DFT results

A sheet of ZrSnSe2Te2 was studied in GGA-PBEsol, where its a equals 3.804 Å, its b equals 6.951 Å, its ⟨dNN⟩ equals 2.773 Å, its thickness between the outermost atoms equals 3.675 Å, its shortest Sn–neighbor distance in the first coordination shell equals 2.799 Å and its first-shell Sn bond distance (max.) equals 2.902 Å.
Co2Cu in I4/mcm was studied in EAM (force field), where its lowest ω_opt(Γ) (< 0 if imaginary) equals -70.54 cm-1.